DFT results

Q: What does DFT-PBEsol give for a neutral Si-on-Pd antisite in La2PdSi3 in Fmmm (24-atom cell)?
A: The DOS within ~0.4 eV of E_F is 0.395 states/eV per atom.